First-principles data

chalcopyrite BeSnN2, evaluated at temperature T = 300 K | r²SCAN | grain-interior phonon thermal conductivity parallel to a at 100 nm grain size 12 W/mK | κ_L along b in a single 100 nm grain 12 W/mK | c-axis lattice thermal conductivity of a single 100 nm grain 12 W/mK
tetragonal CaMg14CoO16 (P4/mmm), evaluated at temperature T = 600 K | r2SCAN+U | grain-interior phonon thermal conductivity parallel to a at 100 nm grain size 6.2 W/mK | κ_L along b in a single 100 nm grain 6.2 W/mK | c-axis lattice thermal conductivity of a single 100 nm grain 6.5 W/mK
orthorhombic Cs2S (Pnma), evaluated at temperature T = 300 K | r2SCAN+rVV10 | grain-interior phonon thermal conductivity parallel to a at 100 nm grain size 0.40 W/mK | κ_L along b in a single 100 nm grain 0.49 W/mK | c-axis lattice thermal conductivity of a single 100 nm grain 0.49 W/mK
β-Yb2Si2O7, evaluated at temperature T = 300 K | r²SCAN | grain-interior phonon thermal conductivity parallel to a at 100 nm grain size 6.1 W/mK | κ_L along b in a single 100 nm grain 3.4 W/mK | c-axis lattice thermal conductivity of a single 100 nm grain 4.6 W/mK
tetragonal Ba4Ga2Te2S5 (P4/mbm), evaluated at temperature T = 600 K | r2SCAN+rVV10 | grain-interior phonon thermal conductivity parallel to a at 100 nm grain size 0.76 W/mK | κ_L along b in a single 100 nm grain 0.76 W/mK | c-axis lattice thermal conductivity of a single 100 nm grain 0.88 W/mK
orthorhombic MnFeGaO4 (Imma), evaluated at temperature T = 300 K | r2SCAN+U | grain-interior phonon thermal conductivity parallel to a at 100 nm grain size 7.6 W/mK | κ_L along b in a single 100 nm grain 7.4 W/mK | c-axis lattice thermal conductivity of a single 100 nm grain 7.3 W/mK
monoclinic La2Cl5 (P2_1/m), evaluated at temperature T = 300 K | r2SCAN+rVV10 | grain-interior phonon thermal conductivity parallel to a at 100 nm grain size 1.2 W/mK | κ_L along b in a single 100 nm grain 2.7 W/mK | c-axis lattice thermal conductivity of a single 100 nm grain 1.5 W/mK
orthorhombic Sr2MgBi2 (Cmc2_1), evaluated at temperature T = 300 K | r2SCAN+rVV10 | grain-interior phonon thermal conductivity parallel to a at 100 nm grain size 1.4 W/mK | κ_L along b in a single 100 nm grain 0.78 W/mK | c-axis lattice thermal conductivity of a single 100 nm grain 1.1 W/mK
Zn2(AsO4)(OH) (P-1), at 300 K | r²SCAN | grain-interior phonon thermal conductivity parallel to a at 100 nm grain size 2.2 W/mK | κ_L along b in a single 100 nm grain 2.7 W/mK | c-axis lattice thermal conductivity of a single 100 nm grain 2.0 W/mK
hexagonal La3FeGaS7 (P6_3), evaluated at temperature T = 300 K | r²SCAN | grain-interior phonon thermal conductivity parallel to a at 100 nm grain size 0.61 W/mK | κ_L along b in a single 100 nm grain 0.61 W/mK | c-axis lattice thermal conductivity of a single 100 nm grain 0.99 W/mK
rhombohedral Ca3PtO6 (R-3), evaluated at temperature T = 600 K | r²SCAN (remark: metallic, and in good metals electrons carry most of the heat; the lattice part leaves out scattering by electrons, so may be too high) | grain-interior phonon thermal conductivity parallel to a at 100 nm grain size 2.6 W/mK | κ_L along b in a single 100 nm grain 2.6 W/mK | c-axis lattice thermal conductivity of a single 100 nm grain 2.3 W/mK
orthorhombic K2AgAs (Cmcm), evaluated at temperature T = 300 K | r2SCAN+rVV10 | grain-interior phonon thermal conductivity parallel to a at 100 nm grain size 1.2 W/mK | κ_L along b in a single 100 nm grain 1.0 W/mK | c-axis lattice thermal conductivity of a single 100 nm grain 1.6 W/mK